Computed values

r2SCAN run on Sm4RhSn4 [No. 12] finished: K0 = 76 GPa
r2SCAN run on KMo14Sb4 [No. 123] finished: K0 = 82 GPa
r²SCAN+rVV10 run on Rb2CuTaTe4 [No. 70] finished: K0 = 18 GPa
r2SCAN run on LaNiPdP2 [P4/nmm] finished: K0 = 136 GPa
r2SCAN run on Ag2TaNbO6 [No. 12] finished: K0 = 69 GPa
r²SCAN+U run on Ba2CoSbO6 [No. 38] finished: K0 = 125 GPa
r²SCAN+rVV10 run on RbAl6O2N5 [No. 115] finished: K0 = 155 GPa
r2SCAN run on Cs3W2Si2N8 [No. 115] finished: K0 = 132 GPa
r2SCAN run on La5Ir2O12 [No. 12] finished: K0 = 141 GPa
r2SCAN run on Zr3B2N2 [No. 194] finished: K0 = 252 GPa
r2SCAN run on Y2PtSb2 [No. 160] finished: K0 = 82 GPa
r²SCAN+U run on K3MoO5 [No. 186] finished: K0 = 27 GPa
r2SCAN run on CaCu2O4 [No. 72] finished: K0 = 64 GPa
r2SCAN run on Li3Cd28VSe32 [P-42m] finished: K0 = 44 GPa
r2SCAN run on Pb4PtIr3O13 [No. 160] finished: K0 = 166 GPa
r2SCAN run on CuNbS3 [Pnma] finished: K0 = 23 GPa